Computed values

With HSE06, we obtain for a vacancy–Zn defect pair (V_N–Zn_Al) in 2H-AlN (charge -1, spin 1/2, about Cs symmetry, nucleus: Al with 3 N at 1.88 to 1.91 Å, with the most spin) (remark: the isotropic part lacks core polarization) an isotropic ²⁷Al HFCC of 298 MHz and an axial part b of the aluminum-27 hyperfine interaction (A∥ = A_iso + 2b) of 19.0 MHz. Calculations on a Cl–C defect pair (Cl_O–C_O) in alpha-Al2O3 in R-3c (charge 0, spin 1/2, about C1 symmetry, nucleus: Al with 5 O at 1.84 to 2.22 Å and 1 C at 1.97 Å, 1.97 Å from the atom with the most spin) with r²SCAN on HSE06 geometries (remark: the isotropic part lacks core polarization) yield an isotropic ²⁷Al HFCC of 24.0 MHz and an axial part b of the aluminum-27 hyperfine interaction (A∥ = A_iso + 2b) of 4.19 MHz.